Formula	Space group	Method	Remark	Result
NaHTe	P4/nmm	rev-vdW-DF2	doubtful: the cell is unstable against strain in DFT	elastic constant C11 7.11 GPa; elastic constant C12 25.86 GPa; elastic constant C13 1.56 GPa; elastic constant C33 17.72 GPa; elastic constant C44 -18.96 GPa
Ir2CrGe	Fm-3m	DFT-PBEsol	doubtful: the cell is unstable against strain in DFT	elastic constant C11 182.7 GPa; elastic constant C12 288.9 GPa; elastic constant C44 98.96 GPa
In2O2Te	I4/mmm	DFT-r2SCAN	doubtful: the cell is unstable against strain in DFT	elastic constant C11 147.0 GPa; elastic constant C12 104.2 GPa; elastic constant C13 38.96 GPa; elastic constant C33 108.6 GPa; elastic constant C44 -33.47 GPa
Ga4NbZr	P6/mmm	DFT-PBEsol	doubtful: the cell is unstable against strain in DFT	elastic constant C11 87.81 GPa; elastic constant C12 180.1 GPa; elastic constant C13 102.5 GPa; elastic constant C33 196.6 GPa; elastic constant C44 82.89 GPa